crystal	symmetry	functional	theoretical band gap (including any spin-orbit correction) minus the self-trapped hole level depth [eV]
Sr4CaCl10	Immm	derived from HSE06, and from the study of self-trapping (r²SCAN, with the carrier's self-interaction removed), with any spin-orbit correction	3.50
K2ZnGeH(SH)S3	#2	derived from HSE06, and from the study of self-trapping (r²SCAN, with the carrier's self-interaction removed), with any spin-orbit correction	2.49
Li3CuO3	#136	derived from HSE06, and from the study of self-trapping (r²SCAN+rVV10, with the carrier's self-interaction removed), with any spin-orbit correction	1.88
Pb6SiO8	#186	derived from HSE06, and from the study of self-trapping (r²SCAN, with the carrier's self-interaction removed), with any spin-orbit correction	2.32
PbZrO4	#13	derived from HSE06, and from the study of self-trapping (r²SCAN, with the carrier's self-interaction removed), with any spin-orbit correction	1.88
corundum-type Mg4Ta2O9	-	derived from HSE06, and from the study of self-trapping (r²SCAN, with the carrier's self-interaction removed), with any spin-orbit correction	3.72
NaSH	P21/m	derived from HSE06, and from the study of self-trapping (r²SCAN+rVV10, with the carrier's self-interaction removed), with any spin-orbit correction	2.52
Ca2Sn3O8	#12	derived from HSE06, and from the study of self-trapping (r²SCAN, with the carrier's self-interaction removed), with any spin-orbit correction	2.35
KGaSi2S6	#1	derived from HSE06, and from the study of self-trapping (r²SCAN, with the carrier's self-interaction removed), with any spin-orbit correction	3.20
calcium carbonate	#2	derived from HSE06, and from the study of self-trapping (r²SCAN, with the carrier's self-interaction removed), with any spin-orbit correction	4.42
ordered In2Se0.5S2.5	#59	derived from HSE06, and from the study of self-trapping (r²SCAN+rVV10, with the carrier's self-interaction removed), with any spin-orbit correction	0.44
Na2In2SiS6	Cc	derived from HSE06, and from the study of self-trapping (r²SCAN+rVV10, with the carrier's self-interaction removed), with any spin-orbit correction	1.96